First-principles data

formula & space group & system & functional & remark & work function [eV] \\
\hline
ZrTiGeSi3 & C2 & (100) surface, 8.7 Å film & r2SCAN & - & 4.06 \\
Ta4VMn5 & P4/mmm & (101) surface, 11.7 Å film & MVS & - & 3.85 \\
Hf2S3 & - & (010) film, about 11 Å thick, with Te for the outermost S & PBEsol & - & 4.13 \\
CeO & Fm-3m & (001) surface, 12.3 Å film & r2SCAN & - & 2.36 \\
IrPdSi2 & Pmc21 & (010) surface, 6.1 Å film & PBEsol & - & 4.37 \\
MnB (manganese monoboride) & Cmcm, #63 & (001) surface plane, 8.8-Å-thick slab & LDA & - & 4.42 \\
CrAl$_8$ & I4/mmm, #139 & (001) surface plane, 7.8-Å-thick slab & r2SCAN+rVV10 & - & 4.46 \\
MgCu2In & Fm-3m & (110) surface, 8.9 Å film & r2SCAN & doubtful & 4.11 \\
Zr2Ta3Si4 & P21/c & (010) surface, 10.2 Å film & r2SCAN & - & 3.60 \\
ordered SrMg$_{0.5}$Zn$_{0.5}$ & R3m, #160 & (11-20) surface plane, 9.5-Å-thick slab & LDA & - & 3.05 \\
Sc$_3$AgIn$_2$ & P4/mmm, #123 & (110) surface plane, 9.5-Å-thick slab & PBEsol & - & 3.85 \\
Y$_4$ScSe$_4$ & I4/m, #87 & (110) surface plane, 6.2-Å-thick slab & vdW-DF-cx & - & 3.13 \\